Calculated properties

Compound  Space group  Case  Method  Remark  Result  observed
BaCaCuSe3TeY  Cmc21  -  r²SCAN+rVV10  -  density 5.33 g/cm³; energy above competing phases 23 meV/atom; cohesive energy 4.80 eV/atom  -
InSe3Tl2  Ibam  -  DFT-HSE06  -  theoretical band gap 1.01 eV  -
Ca3Mo2O12Si3  Ia-3d  H(i)  r²SCAN+U  -  binding energy of one added H atom -1.63 eV; volume that one added H atom takes up 2.2 Å³; change of the cell's net moment with one H atom added 1 μB  -
FeN2Sr  P-1  -  r²SCAN+rVV10  -  largest atomic moment 2.74 μB; magnetisation 0.00 T; lead of parallel spins over the best other order -222 meV per magnetic atom  -
Li2SeSiTe2  Cmc21  -  DFT-HSE06  -  theoretical least direct gap 2.37 eV; theoretical band gap with spin-orbit coupling 2.17 eV  -
CdSnTe2(10-11)  R3m  -  r²SCAN+rVV10  -  surface energy 0.36 J/m2  -
La6SiTe5(01-14)  P-3m1  -  RPBE  -  adsorption energy of H by RPBE -0.22 eV  -
C6Ta2Ti3V4  C2/m  -  DFT-r2SCAN  -  volume 11.2 Å³/atom  -
Ag23S8Br8Cl  Pm  (110) surface  DFT-r2SCAN  -  surface energy 0.15 J/m2  -
Pt5SiSn(113)  P4/mmm  -  DFT-r2SCAN  -  work function 5.04 eV  -
Tc3Co  R-3m  (0001) surface  RPBE  on the first side of (0001), next to Co and Tc  barrier to splitting gaseous N2 in RPBE 0.51 eV; barrier to splitting adsorbed N2 in RPBE 1.01 eV; transition-state energy for splitting N2 in RPBE 0.51 eV; energy of N2's fragments side by side in RPBE -0.12 eV  -
Rb4Te5Zn  C2/c  -  r²SCAN+rVV10  -  density 4.50 g/cm³; cohesive energy 2.68 eV/atom  -
B2MoO6(010)  Pmn21  -  r²SCAN+U+rVV10  -  surface energy 0.47 J/m2  -
AlCuPt4(010)  Cmmm  -  DFT-r2SCAN  -  surface energy 1.69 J/m2  -
Ge8Ni8Y3(116)  I4/mmm  spin polarization neglected  DFT-r2SCAN  -  surface energy 1.32 J/m2  -
K3Y2Zr4Co4Bi5Se2  R3m  -  r²SCAN+rVV10  -  density 6.36 g/cm³; energy above competing phases 90 meV/atom; cohesive energy 4.42 eV/atom; states at Fermi level 0.18 per eV per atom  -
Mg2RuTa  P4/nmm  -  r²SCAN, for its lowest face  -  surface energy 0.72 J/m²; work function 3.31 eV  -
Co2TaSbO6  P21  -  r²SCAN+U+rVV10  -  formation energy -1.88 eV/atom  -
AuPd5Sn2  P4/mmm  -  DFT-r2SCAN  -  shear modulus 47 GPa; Young's modulus 129 GPa  -
orthorhombic gadolinium aluminate(012)  -  -  DFT-r2SCAN  -  surface energy 1.73 J/m2  -
La2Pd6Si  Immm  (031) surface  DFT-r2SCAN  -  work function 4.07 eV  -
B2Ni4PtS  I4/mcm  -  DFT-r2SCAN  -  magnetic moment 0.00 μB/atom  -
selenium dioxide  P21/c  -  vdW-DF-cx  -  formation energy -0.67 eV/atom  SeO2 (P42/mbc): formation enthalpy = -56.33 kcal/mol (298 K)
GaN3O6  R-3c  -  DFT-r2SCAN  -  magnetic moment 0.00 μB/atom  -